| formula | space group | system | functional | result |
|---|---|---|---|---|
| carbon dioxide-III | Cmce, no. 64 | - | RPA@r2SCAN | relative energy E_rel (reference: P42/mnm structure) 11.94 meV atom⁻¹ |
| orthorhombic Al5AsP2Sb2 | Imm2, no. 44 | at 6 GPa | MACE-MPA-0+D3(BJ) (machine-learned potential) | V/N 22.2 Å³ per atom |
| monoclinic BrCl6K | C2/m, no. 12 | +3% shear, axes [100] and [010] | r2SCAN | mean nearest-neighbor separation 2.302 Å; minimum first-shell distance around Cl 2.015 Å; maximum distance from Cl to its first-shell neighbors 2.401 Å |
| orthorhombic barium iron oxide (Ba2Fe3O5) | Cmmm, no. 65 | at the lattice parameters of Ba2Cu3O5 | PBEsol | mean nearest-neighbor separation 2.076 Å; Fe-site bond length averaged over the 4 nearest neighbours 1.950 Å |
| tetragonal Br2Ca3Fe2O5 | I4/mmm, no. 139 | (001)-plane biaxial strain: -1.5% | HSE06+D3(BJ) | total magnetic moment per atom 0.83 μB per atom |
| rhombohedral intermetallic HfZr2Co9 | R-3m, no. 166 | - | MACE-MPA-0 (machine-learned potential) | enthalpy of formation -0.26 eV atom⁻¹ |
| tetragonal AsCaCuF | P4/nmm, no. 129 | +1% axial strain in the [100] direction | r2SCAN | c lattice constant 9.025 Å; density ρ 5.012 g cm⁻³; mean nearest-neighbor separation 2.381 Å; minimum first-shell distance around Ca 2.315 Å; maximum distance from Ca to its first-shell neighbors 2.326 Å; mean lateral strain ε_lat -0.403 % |
| orthorhombic AlCoFeGaNi2Ti2 | Pmm2, no. 25 | - | r2SCAN | V/N 12.5 Å³ per atom |
| orthorhombic intermetallic OsRhPtNi | Pmmm, no. 47 | - | PBEsol | density of states N(E) averaged over approximately E_F ± 0.2 eV 1.440 states/eV per atom; Fermi velocity averaged over the Fermi surface 3.153 10⁵ m/s |
| monoclinic sodium iron oxide (Na6Fe2O5) | Cm, no. 8 | - | r2SCAN | average electron effective mass 0.95 m_0 |
| RuNiPt5Al | Pmm2 | - | PBEsol | V/N 14.1 Å³ per atom |
| trigonal intermetallic Cs3RbK2Bi2 | P3m1, no. 156 | - | PET-MAD-S 1.6 (machine-learned potential) | enthalpy of formation -0.52 eV atom⁻¹ |
| BaSe2Mo2O11 | Cmc21 | +2.25% biaxial strain in the (010) plane, other dimensions held | HSE06@PBE | calculated bandgap energy 4.21 eV |
| monoclinic intermetallic La3Cu2Sn4 | C2/m, no. 12 | - | r2SCAN+SOC | density of states N(E) averaged over approximately E_F ± 0.2 eV 0.428 states/eV per atom |
| tetragonal intermetallic Ti8Cr | I4/mmm, no. 139 | - | r2SCAN+rVV10 | enthalpy of formation 0.14 eV atom⁻¹ |
| TaAu | P4/mmm | - | r2SCAN | V/N 17.3 Å³ per atom |